formula & case & method & remark & result \\
\hline
amorphous multicomponent oxide with In, Ga and Zn cations in a mole ratio of 1:3:6 & Zn atom (bonded to 5 O; 3.54 Å from the defect) at an O vacancy (charge 0; the missing O was bonded to 1 In, 1 Ga and 2 Zn; nearest metals Ga at 1.7 Å, Zn at 1.7 Å, Zn at 1.9 Å, In at 2.8 Å and Ga at 3.5 Å) & r²SCAN & such values missed their lab check; a learned potential made the glass & ⁶⁷Zn quadrupolar coupling constant C_Q -14.2 MHz; EFG tensor asymmetry 0.66 \\
the gas-phase ion-pair formation e⁻ + PhNMe2 → C7H8N⁺ (SMILES C[N]c1ccccc1) + CH3⁻ + e⁻ & parent molecule: N,N-dimethylaniline & ωB97M-V//ωB97X-D3(BJ) & not checked against measurements & thermochemical reaction threshold ΔE(0 K) 10.54 eV \\
wurtzite ZnO with Be on 25% of the cation sites & (0001) film at -2% biaxial strain, one quasi-random Zn36Be12O48 cell & r²SCAN & the same calculation in r2SCAN+rVV10 missed its lab check & εxx^∞ (x ⊥ c) 3.81; ion-clamped dielectric constant parallel to c 3.97 \\
amorphous Al2O3 with 7.2 OH per nm² & reaction AlMe3 → AlMe2* + Me* (AlMe3 = trimethylaluminium), 1.11 nm² cell, gas at 10 Pa & transition-state theory on ωB97M-V//r²SCAN+rVV10 & r2SCAN+rVV10 missed its lab check on sticking probabilities; includes a surface proton's move; one patch of a glass that a learned potential made; other bonds change too; the product can fall back, so it assumes a further step that takes 1 s; the slab has a lower form; with estimated vibrations & base-10 logarithm of the per-site net rate in s⁻¹ at 150 °C, assuming no competing reactions 1.5; base-10 logarithm of the per-site net rate in s⁻¹ at 250 °C, assuming no competing reactions 1.0; base-10 logarithm of the per-site net rate in s⁻¹ at 350 °C, assuming no competing reactions 0.3; base-10 logarithm of the per-site net rate in s⁻¹ at 450 °C, assuming no competing reactions -1.7 \\